Computed values

compound & space group & system & method & remark & result \\
\hline
triclinic ordered Hf$_{0.5}$Zr$_{0.5}$O$_{2}$ & P$\bar{1}$, #2 & $\mathrm{Au_{Zr}}$ center, chemically ordered alloy & hybrid DFT (HSE06) & - & nearest-neighbour Au–O distance, charge state -3 2.03 Å; displacement of Au from the lattice site in charge state -3 1.01 Å \\
m-HfO$_{2}$ & - & $\mathrm{Au_{i}}$ center & DFT (r2SCAN) & this charge state isn't settled & nearest-neighbour Au–O distance, charge state -2 2.32 Å; nearest-neighbour Au–O distance, charge state -3 2.33 Å \\
baddeleyite (ZrO$_{2}$) & - & $\mathrm{Au_{i}}$ center & DFT (r2SCAN) & - & nearest-neighbour Au–O distance, charge state -1 2.22 Å \\